According to MACE-MPA-0 (machine-learned potential), Si incorporated on the B sublattice in calcite-type gallium orthoborate [R-3c, #167] (1 out of 8) has a substitution energy E_sub of 0.54 eV.
According to MACE-MPA-0 (machine-learned potential), Co incorporated on the Pd sublattice in pyrite-type palladium diselenide (1 out of 8) has a substitution energy E_sub of 0.16 eV.
At the DFT (PBEsol) level, Pt incorporated on the Co sublattice in NbCo2 [Fd-3m, #227] (1 out of 16) shows a substitution energy E_sub of -0.29 eV.
According to DFT (PBEsol), S incorporated on the Sb sublattice (next to 1 Cd and 3 Sn) in CdSnSb2 [R3m, #160] (1 out of 14) has a substitution energy E_sub of -0.01 eV.